Within r2SCAN+U shifted to the HSE06 gap, barysilite Pb8MnSi6O21 is found to have a refractive index at long wavelengths of 1.98, an electronic permittivity of 3.93, a refractive index at 589 nm of 2.03, a birefringence at long wavelengths of 0.019, a birefringence at 589 nm of 0.023 and a Abbe number of 28.
RbAgTiF6 [#149] was studied in r2SCAN shifted to the HSE06 gap, where its refractive index at long wavelengths equals 1.49, its electronic permittivity equals 2.21, its refractive index at 589 nm equals 1.50, its birefringence at long wavelengths equals 0.030, its birefringence at 589 nm equals 0.036 and its Abbe number equals 44.
Within r2SCAN+U shifted to the HSE06 gap, TlMn2SnO6 [#1] is found to have a refractive index at long wavelengths of 2.39, an electronic permittivity of 5.69, a refractive index at 589 nm of 3.13, a birefringence at long wavelengths of 0.250, a birefringence at 589 nm of 1.024 and an onset of direct absorption at 1 per μm of 1.78 eV.
SrCuPuS3 [#63] was studied in r2SCAN shifted to the HSE06 gap, where its refractive index at long wavelengths equals 2.59, its electronic permittivity equals 6.73, its refractive index at 589 nm equals 2.52, its birefringence at long wavelengths equals 0.246, its birefringence at 589 nm equals 0.746 and its onset of direct absorption at 1 per μm equals 1.55 eV.
Within r2SCAN+rVV10 shifted to the HSE06 gap, Ag2PbHgCl6 [#146] is found to have a refractive index at long wavelengths of 2.05, an electronic permittivity of 4.18, a refractive index at 589 nm of 2.12, a birefringence at long wavelengths of 0.035, a birefringence at 589 nm of 0.044 and a Abbe number of 16.
PdIrSe6 [#2] was studied in r2SCAN+rVV10 shifted to the HSE06 gap, where its refractive index at long wavelengths equals 3.67, its electronic permittivity equals 13.4, its refractive index at 589 nm equals 3.87, its birefringence at long wavelengths equals 0.611, its birefringence at 589 nm equals 0.948 and its onset of direct absorption at 1 per μm equals 1.02 eV.
Within r2SCAN shifted to the HSE06 gap, Li2HgZrF8 [#82] is found to have a refractive index at long wavelengths of 1.57, an electronic permittivity of 2.48, a refractive index at 589 nm of 1.59, a birefringence at long wavelengths of 0.017, a birefringence at 589 nm of 0.018 and a Abbe number of 65.
Cu2CdGeSe4 (copper cadmium germanium selenide) [#7] was studied in r2SCAN shifted to the HSE06 gap, where its refractive index at long wavelengths equals 3.03, its electronic permittivity equals 9.18, its refractive index at 589 nm equals 3.19, its birefringence at long wavelengths equals 0.054, its birefringence at 589 nm equals 0.313 and its onset of direct absorption at 1 per μm equals 0.95 eV.
Within r2SCAN+rVV10 shifted to the HSE06 gap, K3CeAc2Se6 [C2/m] is found to have a refractive index at long wavelengths of 2.01, an electronic permittivity of 4.06, a refractive index at 589 nm of 2.07, a birefringence at long wavelengths of 0.087, a birefringence at 589 nm of 0.099 and a Abbe number of 27.
Within r2SCAN shifted to the HSE06 gap, ScNpTiO6 [#102] is found to have a refractive index at long wavelengths of 2.18, an electronic permittivity of 4.77, a refractive index at 589 nm of 2.26, a birefringence at long wavelengths of 0.173, a birefringence at 589 nm of 0.176 and a Abbe number of 20.
Within r2SCAN+rVV10 shifted to the HSE06 gap, C18H20MnN4O6S2 [#2] is found to have a refractive index at long wavelengths of 1.79, an electronic permittivity of 3.21, a refractive index at 589 nm of 1.93, a birefringence at long wavelengths of 0.385, a birefringence at 589 nm of 0.616 and an onset of direct absorption at 1 per μm of 2.28 eV.
Within r2SCAN+rVV10 shifted to the HSE06 gap, RbTlIrCl6 [#149] is found to have a refractive index at long wavelengths of 2.58, an electronic permittivity of 6.67, a refractive index at 589 nm of 1.53, a birefringence at long wavelengths of 0.583, a birefringence at 589 nm of 0.641 and an onset of direct absorption at 1 per μm of 0.76 eV.
NiAsF [#4] was studied in r2SCAN shifted to the HSE06 gap, where its refractive index at long wavelengths equals 4.24, its electronic permittivity equals 18.0, its refractive index at 589 nm equals 4.66, its birefringence at long wavelengths equals 1.808, its birefringence at 589 nm equals 2.591 and its onset of direct absorption at 1 per μm equals 1.09 eV.
Within r2SCAN+rVV10 shifted to the HSE06 gap, K2VTe3 [#2] is found to have a refractive index at long wavelengths of 2.56, an electronic permittivity of 6.56, a refractive index at 589 nm of 2.91, a birefringence at long wavelengths of 0.435, a birefringence at 589 nm of 0.890 and an onset of direct absorption at 1 per μm of 1.40 eV.
C32H28N2O6S2 [#2] was studied in r2SCAN+rVV10 shifted to the HSE06 gap, where its refractive index at long wavelengths equals 1.85, its electronic permittivity equals 3.42, its refractive index at 589 nm equals 1.94, its birefringence at long wavelengths equals 0.486, its birefringence at 589 nm equals 0.639 and its Abbe number equals 9.4.
Within r2SCAN shifted to the HSE06 gap, beryl (Be3Al2Si6O18) is found to have a refractive index at long wavelengths of 1.54, an electronic permittivity of 2.36, a refractive index at 589 nm of 1.54, a birefringence at long wavelengths of 0.003, a birefringence at 589 nm of 0.003 and a Abbe number of 91. When it is measured, the refractive index is 1.58 (beryl, at 589.3 nm, emerald) and the size of the birefringence is 0.006 (beryl, single crystal, at 589 nm).